Simulation summary

Within ωB97M-V/C-PCM//B3LYP-D4, the aqueous cleavage of the Si-O bond of Si(OSi(OH)3)2F-OSi(OH)3 (a cluster model of SiO2) by acid hydrolysis with H3O⁺ (3 additional explicit water molecules, 1 M etchant, associative mechanism) (remark: this method missed its lab check; in ωB97M-V/SMD it lies below a neighboring minimum, so is no barrier from that side; probably too high, as the hydronium must stay beside the bond) is found to have a Gibbs energy ΔG of transition state 2 (transfer of hydrogen) relative to the infinitely separated reactants at 25 °C of 86.1 kJ/mol and a G(TS3, Si-O breaking + H transfer) − G(separated reactants) at 25 °C of 85.4 kJ/mol.
Within RPBE//rev-vdW-DF2, SiCl adlayer on the W(110) surface (1.14 nm² surface supercell) (remark: a forced packing, past saturation) is found to have a mean formation energy per adsorbate at 12.3 per nm², referenced to SiH4(g), HCl(g) and H2(g) of -0.72 eV and a mean formation energy per adsorbate at 14.1 per nm², referenced to SiH4(g), HCl(g) and H2(g) of 0.10 eV.
Within HSE06+D3(BJ)//r²SCAN+rVV10, Ti on 1L 1T-HfS2 (one adsorbed atom) (unreacted with the surface) (remark: the same calculation in r2SCAN+rVV10 missed its lab check) is found to have an energy released on adsorbing a free atom from vacuum (positive if exothermic) of 3.99 eV.
Within transition-state theory on r²SCAN+rVV10, the reaction OH* + imidazole → N2C3H3* + H2O on amorphous HfO2 with 6.7 OH per nm² (1.19 nm² cell, gas at 10 Pa) (remark: this method missed its lab check on sticking probabilities; an upper limit; one patch of a glass that a learned potential made; other bonds change too; the product can fall back, so it assumes a further step that takes 1 s; with estimated vibrations) is found to have a lg(r_net / s⁻¹) per site, competing pathways excluded, T = 150 °C of -6.3, a lg(r_net / s⁻¹) per site, competing pathways excluded, T = 250 °C of -2.5, a lg(r_net / s⁻¹) per site, competing pathways excluded, T = 350 °C of -1.1 and a lg(r_net / s⁻¹) per site, competing pathways excluded, T = 450 °C of -0.4.
Within ωB97M-V/SMD//B3LYP-D4 with 12 explicit outer waters, the deprotonation of aqueous C4H6NO4⁻ to give C4H5NO4²⁻ and H⁺ (ligand, in any protonation state: L-aspartate) (remark: the method's mean absolute error on like measurements is 1.1 log units) is found to have an acid dissociation constant (pKa) at 25 °C of 8.7 and a standard-state reaction Gibbs free energy (25 °C) of 49.6 kJ/mol.
Within r²SCAN + Boltzmann transport with a constant mean free path, Cu3SbS4 (Pmn21) (r2SCAN structure, axes c < b < a) (remark: this method missed its lab check; its Fermi surface is small, so slight doping could change this greatly; it has a gap, or nearly one, in some functional, so may be no metal) is found to have an ordinary R_H at 295 K (H ∥ a, low-field limit, negative if electron-like) of -791 ×10⁻¹⁰ m³/C, an ordinary low-field Hall coefficient R_H for B ∥ b at 295 K (negative for electrons) of -753 ×10⁻¹⁰ m³/C, a 295 K low-field ordinary Hall coefficient (B along c, electrons negative, holes positive) of -1500 ×10⁻¹⁰ m³/C and a directionally averaged low-field Hall coefficient R_0 at T = 295 K of -1010 ×10⁻¹⁰ m³/C.
An O atom (bonded to 1 In and 3 Zn; 2.79 Å from the defect) at an O vacancy holding one H (charge -1; as H on metal; the missing O was bonded to 2 In, 1 Ga and 1 Zn; nearest metals Ga at 1.8 Å, Zn at 1.9 Å, In at 2.3 Å, In at 3.5 Å and In at 3.6 Å) in amorphous InGaZnO4 generated with a cooling rate of 270 K/ps was studied in HSE06 on r²SCAN geometries (remark: such values missed their lab check; a learned potential made the glass; metals trap two of the electrons, and in HSE06 such forms are almost never as stable as charge +1; includes a lasting rearrangement of the glass; the sign means little, as η is near 1), where its ¹⁷O C_Q equals -2.77 MHz.
Within transition-state theory on ωB97M-V//r²SCAN+rVV10, the reaction O-H* + SiMe3(OMe) → O-SiMe3* + MeOH (SiMe3(OMe) = methoxytrimethylsilane) on amorphous SiO2 with a methylated surface, used as a model of SiOCH, having 2.8 Si-CH3 and 1.4 OH per square nanometer (1.45 nm² supercell, gas pressure 10 Pa) (remark: not checked against measurements; one patch of a glass that a learned potential made; the slab may have a lower form) is found to have an E_a for desorption of the gaseous product (Arrhenius, 250 °C) of 0.36 eV and a log10(k_des/s⁻¹) of the gaseous product at 250 °C of 12.4.
gaseous Rh(NH2)⁻ (doublet, anion of: amidorhodium) was studied in ωB97X-D3(BJ), where its r(Rh-N) equals 2.000 Å.
As⁻ formation from gaseous As(SH) by electron attachment with loss of neutral SH was studied in CCSD(T)//ωB97X-D3(BJ) (remark: not checked against measurements), where its thermochemical threshold at 0 K equals 1.63 eV.
Within DFT (PBEsol), Mo self-diffusion along the coincidence interface of Mo(110) with Ta-terminated WC-type TaN(0001) (15:14 coincidence cell, rotation angle 0.4°, TaN strained by 1.4% and -0.7%) (remark: the same calculation in r2SCAN missed its lab check; an idealized interface) is found to have a vacancy migration barrier along [-111] (Mo vacancy) of 1.30 eV and a vacancy migration barrier along [1-12] (Mo vacancy) of 1.02 eV.
gas-phase dissociative attachment (e + BH(CO) → CO + BH⁻) was studied in ωB97M-V//ωB97X-D3(BJ) (remark: not checked against measurements), where its thermochemical threshold at 0 K equals 1.79 eV.
Within optB88-vdW//r²SCAN+rVV10, the reaction Ru(tmm)(CO)3 → Ru(tmm)(CO)2* + CO* (Ru(tmm)(CO)3 = tricarbonyl(trimethylenemethane)ruthenium) at a full inhibitor layer of butanethiol (bound by BuSH → C4H9S* + ½ H2; 5.6 per nm²), less one molecule per cell, on TiN(100) (clean surface) (1.78 nm² surface unit cell) (remark: not checked against measurements; a structure isn't fully relaxed; from a constrained structure, not a true saddle; the inhibitors move aside, over an unknown barrier; the reference layer relaxed to a lower form; the true top may be higher) is found to have an apparent barrier (transition state vs. separated reactants) of 2.14 eV, an activation barrier from the adsorbed state of 2.75 eV and a shift of the transition-state energy by the inhibitor, inhibited less uninhibited surface, each at its best site of 2.72 eV.
interstitial hydrogen close to the interface of nitridated SiO2 on the polar faces of 4H-SiC (4.9 Å into the 4H-SiC from interface 1, the Si face, (0001), of 4H-SiC against nitrided SiO2, bonded to 1 C + 1 Si at charge +1, bonded to 2 Si at charge -1) was studied in r2SCAN meta-GGA (remark: one site in one model; a metastable level in HSE06; the same calculation in HSE06 missed its lab check), where its ε(+1/0) − E_VBM, 4H-SiC equals 2.22 eV.
zinc blende Al0.75Sc0.25N with In on 16.7% of the cation sites (stress-free, one quasi-random Al28Sc12In8N48 cell) was studied in DFT-LDA (remark: not checked against measurements), where its unit-cell parameter a equals 4.552 Å.
Within transition-state theory on optB88-vdW//r²SCAN+rVV10, the reaction O-H* + ZnEt2 → O-ZnEt* + C2H6 (ZnEt2 = diethylzinc) on amorphous Al2O3 with 7.2 OH per nm² (1.11 nm² cell, gas at 10 Pa) (remark: not checked against measurements; one patch of a glass that a learned potential made; the slab has a lower form) is found to have an E_a for desorption of the gaseous product (Arrhenius, 250 °C) of 0.23 eV and a log10(k_des/s⁻¹) of the gaseous product at 250 °C of 12.7.